DFT-HSE06 run on rhombohedral Al₅PSb₄ (R3m) finished: average volume per atom = 27.5 Å3/atom